Calculated properties

Compound & Space group & Case & Functional & Remark & Result \\
\hline
tetragonal ZrTi3V8N4 & I4mm & - & r2SCAN meta-GGA & - & cell volume per atom 12.1 Å³/atom \\
rhombohedral carbon ditelluride (CTe2) & R-3c & - & SCAN+rVV10 & - & calculated bandgap 1.10 eV \\
rhombohedral RuCu3Al3 & R3m & - & SCAN & - & calculated bandgap 0.00 eV \\
trigonal Hf2WS2Se4 & P3m1 & +2.4% [1-100] uniaxial strain & rev-vdW-DF2 & - & cell parameter a 3.532 Å; cell length c 19.71 Å; crystal density 7.298 g/cm^3; avg. NN distance rNN 2.600 Å; min. W–1NN distance 2.493 Å; largest W–ligand distance in the first coordination shell 2.526 Å \\
tetragonal barium digermanide (BaGe2) & I4/mmm & - & r2SCAN meta-GGA & - & bulk modulus K 50 GPa \\
tetragonal Mo4IrRhNi2 & P4/mmm & - & r2SCAN meta-GGA & - & elastic constant C33 417.1 GPa; elastic constant C44 155.0 GPa; νH 0.315; aggregate compressional wave velocity VP 6.065 km/s; polycrystalline shear wave velocity 3.154 km/s; θD^el 438.0 K \\
orthorhombic Sc3IrGaAl2SnGe & Ima2 & - & r2SCAN meta-GGA & - & cell volume per atom 18.4 Å³/atom \\
monoclinic AgCu4NiBi2 & Pm & - & DFT-LDA & doubtful: it includes the strain energy of another functional's geometry & ΔEf 0.15 eV/atom \\
monoclinic Y3ScPt4Ag4 & Cm & +3.6% [100] uniaxial strain & PET-MAD-S 1.6 (machine-learned potential) & - & cell volume per atom 19.9 Å³/atom \\
trigonal Hg3Zn5S6Se2 & P3m1 & (0001) biaxial strain, ε = -1.6% & r2SCAN meta-GGA & - & lattice strain perpendicular to the (0001) planes 1.084 % \\
orthorhombic CH4N2Se & Pmc2_1 & [100], [001] shear strain component = +1.8% & DFT-LDA & - & calculated direct band gap 2.675 eV \\
CaSnO3 & R-3 & - & GLLB-SC & doubtful & harmonic average of the effective mass of holes over crystal directions 2.696 m_e \\
monoclinic ZrMoWO8 & Cm & -1.5% [010] uniaxial strain & GW (G₀W₀@HSE06) & - & calculated direct band gap 5.054 eV \\
monoclinic Zn2SnAs3 & Cm & ordered variant in Cm & MACE-MPA-0 (machine-learned potential) & - & polycrystalline shear wave velocity 1.915 km/s; θD^el 217.4 K \\
orthorhombic Pb2CSn & Ama2 & (001) biaxial strain, ε = +1% & GAM & - & calculated bandgap 0.00 eV \\
InGaAs2 & Pmm2 & - & HSE06 hybrid DFT & - & density of electronic states g(E) within roughly 0.2 eV on either side of the Fermi level 0.290 states/eV per atom \\